{"compound": "CH2C(C)C(C)CH2* → 2 CH2CC* on Al/Ru-terminated RuAl(110)", "method": "rev-vdW-DF2", "transition-state C–C bond length for the bond being broken [Å]": 2.41, "TS imaginary mode frequency with a frozen slab (absolute value) [1/cm]": 221, "transition-state net Bader charge of the adsorbate [e]": -1.69, "ZPE correction to Ea,fwd [eV]": -0.08}
{"compound": "the reaction C2H2* → 2 CH* on Al-terminated D023-ZrAl3(110)", "method": "rev-vdW-DF2", "transition-state C–C bond length for the bond being broken [Å]": 2.19, "TS imaginary mode frequency with a frozen slab (absolute value) [1/cm]": 295, "transition-state net Bader charge of the adsorbate [e]": -3.02, "ZPE correction to Ea,fwd [eV]": -0.11}
{"compound": "reaction hfac* → CHC(CF3)O* + CF3CO* on Rh(100)", "system": "hfac: hexafluoroacetylacetonate", "method": "rev-vdW-DF2", "transition-state C–C bond length for the bond being broken [Å]": 1.90, "TS imaginary mode frequency with a frozen slab (absolute value) [1/cm]": 299, "transition-state net Bader charge of the adsorbate [e]": -1.06, "ZPE correction to Ea,fwd [eV]": -0.06}
{"compound": "splitting of CHCHCH* into C2H2* and CH* on the Ni2Al3(10-11) surface with aluminum as the outermost layer", "method": "rev-vdW-DF2", "remark": "a much lower path may exist", "transition-state C–C bond length for the bond being broken [Å]": 1.85, "TS imaginary mode frequency with a frozen slab (absolute value) [1/cm]": 228, "transition-state net Bader charge of the adsorbate [e]": -3.61, "ZPE correction to Ea,fwd [eV]": -0.11}
{"compound": "the reaction cyclo[CCCHCHCH]* → CHCHCHCC* on Al/Cu-terminated η2-CuAl(001) (axes b < c < a)", "method": "rev-vdW-DF2", "transition-state C–C bond length for the bond being broken [Å]": 2.27, "TS imaginary mode frequency with a frozen slab (absolute value) [1/cm]": 341, "transition-state net Bader charge of the adsorbate [e]": -2.27, "ZPE correction to Ea,fwd [eV]": -0.10}